Simulation summary

RPBE gives a near-interface Ga dangling bond with three N back-bonds at Si₃N₄ on both polar faces of Al₀.₂₅Ga₀.₇₅N (0.6 Å into the Al0.25Ga0.75N from interface 1, the metal face, (0001), of Al0.25Ga0.75N against Si3N4, total charge 0, reaction: Ga-H + HF → Ga-F + H2) (remark: one path at one site in one model; the bonds that change differ from those named; the start was held apart, and is no minimum; not checked against measurements) an IS energy vs. isolated neutral passivated site + HF(g) of 2.64 eV.
r2SCAN+rVV10 predicts that a Si dangling bond backed by two Si and one O near the SiO₂/Si₀.₇₅Ge₀.₂₅(001) interface, with the Si₀.₇₅Ge₀.₂₅ strained to Si (0.7 Å into the Si0.75Ge0.25 from interface 2, total charge 0, reaction: Si-H + HF → Si-F + H2) (remark: one path at one site in one model; an end point may not be fully relaxed; not checked against measurements) has an IS energy vs. isolated neutral passivated site + HF(g) of -0.17 eV, an energy of the transition state with respect to a lone neutral passivated site and a free HF molecule of 1.06 eV and a total-energy change from separated reactants to separated products of -1.20 eV.
r2SCAN gives a near-interfacial dangling bond on a C atom that replaces a top-layer Si and bonds to three other C atoms in SiO₂-covered polar-face 4H-SiC (model 4) (0.9 Å into the 4H-SiC from interface 1, the Si face, (0001), of 4H-SiC against SiO2, total charge 0, reaction: C-H + HF → C-F + H2) (remark: one path at one site in one model; an end point may not be fully relaxed; not checked against measurements) an IS energy vs. isolated neutral passivated site + HF(g) of 0.07 eV, a product-state energy referenced to the isolated neutral passivated defect and gaseous HF of 1.05 eV and a total-energy change from separated reactants to separated products of 0.86 eV.
r2SCAN+rVV10 predicts that an As dangling bond (backed by one Al, one Ga and one In) near the interface of Al2O3 on As-terminated In0.5Ga0.5As(001) (1.0 Å into the In0.5Ga0.5As from interface 2, the lower As-terminated (001) face of In0.5Ga0.5As against Al2O3, total charge 0, reaction: As-H + HF → As-F + H2) (remark: one path at one site in one model; an end point may not be fully relaxed; the path dips below its start; not checked against measurements) has an IS energy vs. isolated neutral passivated site + HF(g) of -0.28 eV.
r2SCAN gives a Si dangling bond (backed by three Si, a model of the Pb1 centre) near the interface of Si₄O₅N₂ layer on Si(001) (1.0 Å into the Si from interface 2, total charge 0, reaction: Si-H + HF → Si-F + H2) (remark: one path at one site in one model; not checked against measurements) an IS energy vs. isolated neutral passivated site + HF(g) of 0.27 eV, an energy of the transition state with respect to a lone neutral passivated site and a free HF molecule of 1.60 eV, a product-state energy referenced to the isolated neutral passivated defect and gaseous HF of -0.23 eV and a total-energy change from separated reactants to separated products of -0.80 eV.
HSE06 gives a Si dangling bond (backed by two N and one O) near the interface of Si2N2O on Si(001) (3.4 Å into the amorphous Si2N2O from interface 2, total charge 0, reaction: Si-H + HF → Si-F + H2) (remark: one path at one site in one model; the reactants have a lower arrangement; not checked against measurements) an IS energy vs. isolated neutral passivated site + HF(g) of 0.31 eV.
r2SCAN predicts that a three-coordinated Si dangling-bond site (all three neighbours O) near the interface of SiO₂ on a Si(001) substrate, interface model 2 (2.6 Å into the amorphous SiO2 from interface 1, total charge 0, reaction: Si-H + HF → Si-F + H2) (remark: one path at one site in one model; not checked against measurements) has an IS energy vs. isolated neutral passivated site + HF(g) of -0.26 eV, an energy of the transition state with respect to a lone neutral passivated site and a free HF molecule of 1.26 eV, a product-state energy referenced to the isolated neutral passivated defect and gaseous HF of -1.52 eV and a total-energy change from separated reactants to separated products of -1.52 eV.
r2SCAN+rVV10 predicts that a Si dangling bond (backed by two Si and one O) near the interface of HfO2/SiO2 on Si(001) (0.6 Å into the Si from interface 1, the upper (001) face of Si against SiO2, total charge 0, reaction: Si-H + HF → Si-F + H2) (remark: one path at one site in one model; not checked against measurements) has an IS energy vs. isolated neutral passivated site + HF(g) of 0.28 eV, an energy of the transition state with respect to a lone neutral passivated site and a free HF molecule of 1.04 eV, a product-state energy referenced to the isolated neutral passivated defect and gaseous HF of -1.66 eV and a total-energy change from separated reactants to separated products of -1.30 eV.